a collision-limit estimate on r2SCAN-D4//PBE0-D3(BJ) with Lindemann falloff predicts that the gas-phase reaction CH3CH2NCH2 → C2H5 + CH2N (remark: not checked against measurements) has an upper-limit log10 k (k in s⁻¹) at 300 °C with 100 Pa of N2 as bath gas of -6.3.